DFT results

Task: estimate the r²SCAN result for a Ga atom (bonded to 4 O at 1.86 to 1.92 Å) in a-InGaZnO4 at a low density of 5.24 g/cm³ (quenched structure 2, no defects) (remark: such values missed their lab check; a learned potential made the glass).
Answer: ⁷¹Ga quadrupole coupling C_Q (eQV_zz/h) 25.4 MHz and η (EFG) 0.17